When GeSi5N8 (R-3m) (-3% biaxial strain in the (0001) plane, other dimensions held) is calculated with DFT (PBEsol), the calculated band gap Eg is 2.6 eV.